DFT results

1. OH-terminated amorphous Al$_{2}$O$_{3}$ (7.2 OH nm⁻²), surface Al atom (bonded to 5 O, and to O of the adsorbate; 1.9 Å below the adsorbate-free surface's top heavy atom) beside intact adsorbed SiMe3(OMe), coverage 0.90 per nm²: PBEsol ΔSCF on r2SCAN+rVV10 geometries (remark: its lab check passed, but had no case like this; one small patch, and a learned potential made the glass; the surface is metastable, as it has a lower form; its calibration, in a metal, may not carry over) Al 2p3/2 BE (vs. E$_{vac}$ of the adsorbate-free surface, one-point calibration to experiment) 79.63 eV